DFT results

Within DFT (r2SCAN), a neutral Cr vacancy in TiCrN [P4/nmm] (24-atom cell) (remark: doubtful) is found to have a largest host-atom relaxation distance of 0.122 Å.